Simulation summary

Se8Sn2TaTi [#12], neutral Sn(Se) (site 3 of 4), 24-atom cell, μ_i = μ_i(pure element) by HSE06+D3(BJ) (remark: doubtful: it includes the strain energy of another functional's geometry) → ΔE_f 1.36 eV
K2O4Zn3 [#15], N(O) (site 1 of 2), 1 out of 16 by r²SCAN+D3(BJ)-ATM (remark: doubtful: it includes the strain energy of another functional's geometry) → substitution energy E_sub 4.60 eV
β-bismuth tetratitanate, Ge(Bi), 1 out of 6 by PBEsol (remark: doubtful: the cell isn't fully relaxed) → computed widest band gap in the vicinity of the Fermi level 0.850 eV, computed energy gap between occupied and unoccupied states 0.704 eV; vs experiment: undoped Bi2Ti4O11 (monoclinic, C2/c): optical gap = 3.24 eV (powder, UV-Vis diffuse reflectance)
HgPb2Sr4 [#166], Lu(Sr) (7-fold site), 1 out of 16 by HSE06 (remark: doubtful) → computed energy gap between occupied and unoccupied states 0.173 eV, total magnetic moment per cell 1 μ_B
Cr2Pt8V [#71] by PBEsol → electronic density of states near the Fermi level (within about 0.4 eV) 0.836 states/eV per atom, near-E_F spin polarization 29.58 %, arithmetic mean of the Voigt and Reuss shear moduli 97.37 GPa, isotropic Young's modulus in the Voigt–Reuss–Hill (VRH) scheme 254.6 GPa, maximum local spin moment 2.289 μ_B, polycrystalline Poisson's ratio ν (Hill average) 0.307
Rh4Y3Zr [#123] by mBEEF → electronic density of states near the Fermi level (within about 0.4 eV) 0.547 states/eV per atom
Tl4ZrTe4 [C2/m], (110) surface, 12.1 Å film by HISS+SOC → E_vac − E_CBM 3.51 eV
yttrium oxychloride (YOCl) [#166], Te(Cl), 1 out of 8 by rVV10 → substitution energy E_sub 3.87 eV